Calculated properties

Within PBEsol, cadmium sulfide in P63mc is found to have a density of 4.834 g cm⁻³, an avg. NN distance rNN of 2.526 Å, an a-axis lattice constant of 4.127 Å, a c of 20.19 Å and an average distance from the Cd site to its 4 nearest neighbors of 2.526 Å. In experiments on CdS (wurtzite, zincblende), the density is 4.82 g/cm³ (300 K).

SeSn3Te2 in I4/mmm was studied in r2SCAN, where its density equals 6.231 g cm⁻³, its avg. NN distance rNN equals 3.070 Å, its a-axis lattice constant equals 4.431 Å, its c equals 18.74 Å and its average distance from the Sn site to its 6 nearest neighbors equals 3.131 Å.

Be2Cd5Se2Te5 in R3m was studied in r2SCAN, where its density equals 5.463 g cm⁻³, its avg. NN distance rNN equals 2.619 Å, its a-axis lattice constant equals 4.362 Å, its c equals 76.15 Å and its average distance from the Be site to its 4 nearest neighbors equals 2.553 Å.

Within r2SCAN, Ag2GaSbTe4 in Aem2 is found to have a density of 5.603 g cm⁻³, an avg. NN distance rNN of 2.705 Å, an a-axis lattice constant of 9.019 Å, a b-axis lattice constant of 9.345 Å and a c of 12.90 Å.

InPd5 in C2/m was studied in r2SCAN, where its density equals 11.49 g cm⁻³, its avg. NN distance rNN equals 2.794 Å, its a-axis lattice constant equals 4.848 Å, its b-axis lattice constant equals 8.439 Å, its c equals 4.833 Å and its conventional-cell β equals 108.9 °.

zirconium monotelluride in Fm-3m was studied in r2SCAN, where its density equals 7.185 g cm⁻³, its avg. NN distance rNN equals 2.935 Å, its a-axis lattice constant equals 5.870 Å and its smallest separation between any zirconium atom and another atom equals 2.935 Å.

Co3Ni2Ru5 in Amm2 (ordered Amm2 structure with 40% unlike-atom pairs) was studied in PBEsol, where its density equals 11.15 g cm⁻³, its avg. NN distance rNN equals 2.504 Å, its a-axis lattice constant equals 3.664 Å, its b-axis lattice constant equals 3.663 Å and its c equals 17.75 Å.

C6Si3Ti2W in P3m1 was studied in r2SCAN, where its density equals 5.164 g cm⁻³, its avg. NN distance rNN equals 1.927 Å, its a-axis lattice constant equals 3.186 Å, its c equals 15.95 Å and its average distance from the Ti site to its 4 nearest neighbors equals 2.014 Å.

C6Ge3Ta2Ti in P3m1 was studied in r2SCAN, where its density equals 7.481 g cm⁻³, its avg. NN distance rNN equals 2.014 Å, its a-axis lattice constant equals 3.289 Å, its c equals 16.58 Å and its average distance from the Ge site to its 4 nearest neighbors equals 2.007 Å.

Within r2SCAN, Ag4F2Se in P2/m is found to have a density of 6.956 g cm⁻³, an avg. NN distance rNN of 2.373 Å, an a-axis lattice constant of 6.438 Å, a b-axis lattice constant of 3.212 Å, a c of 6.730 Å and a conventional-cell β of 109.8 °.

FeNi12Sn3 in P4/mmm was studied in PBEsol, where its density equals 9.667 g cm⁻³, its avg. NN distance rNN equals 2.527 Å, its a-axis lattice constant equals 3.646 Å, its c equals 14.43 Å and its average distance from the Fe site to its 12 nearest neighbors equals 2.487 Å.

Sn2Te4V in P-1 was studied in PBEsol, where its density equals 6.691 g cm⁻³, its avg. NN distance rNN equals 2.807 Å, its a-axis lattice constant equals 4.172 Å, its b-axis lattice constant equals 7.005 Å, its c equals 7.637 Å and its average distance from the Sn site to its 6 nearest neighbors equals 3.131 Å.

CeOPPt in P4/nmm was studied in PBEsol, where its density equals 10.10 g cm⁻³, its avg. NN distance rNN equals 2.379 Å, its a-axis lattice constant equals 3.939 Å, its c equals 8.100 Å and its average distance from the Ce site to its 4 nearest neighbors equals 2.323 Å.

Se4Te2V2Zr in P3m1 was studied in r2SCAN+rVV10, where its density equals 5.889 g cm⁻³, its avg. NN distance rNN equals 2.617 Å, its a-axis lattice constant equals 3.634 Å, its c equals 18.84 Å and its average distance from the V site to its 6 nearest neighbors equals 2.586 Å.

vanadium monosulfide in I41md was studied in r2SCAN, where its density equals 5.238 g cm⁻³, its avg. NN distance rNN equals 2.373 Å, its a-axis lattice constant equals 3.113 Å, its c equals 10.86 Å and its average distance from the V site to its 6 nearest neighbors equals 2.383 Å. Experimentally, VS (hexagonal, P63/mmc) has a density of 4.89 g/cm³ (theoretical density).

Within r2SCAN, Co3NiTaTi in R3m (remark: doubtful) is found to have a density of 10.21 g cm⁻³, an avg. NN distance rNN of 2.485 Å, an a-axis lattice constant of 4.678 Å, a c of 11.96 Å and an average distance from the Ni site to its 6 nearest neighbors of 2.407 Å.